## amorphous SiO2 surface bearing 4.1 OH groups per nm², methylsilane adsorbed, 1.45 nm² slab cell, gas phase at 10 Pa
transition-state theory on ωB97M-V//r2SCAN+rVV10 results
remark: not checked against measurements; one patch of a glass that a learned potential made; the slab has a lower form
base-10 logarithm of the equilibrium fractional coverage of the intact adsorbate at 250 °C, without reactions: -6.4